Computed values

| Crystal | Symmetry | Case | Method | Calculated E_g [eV] |
|---|---|---|---|---|
| La₂LuO₆Y | P2₁/c, No. 14 | ε_biax = +3% in the (001) plane | DFT-PBE | 4.22 |
| Al₂Mg | Cmcm, No. 63 | - | DFT-PBE | 0.00 |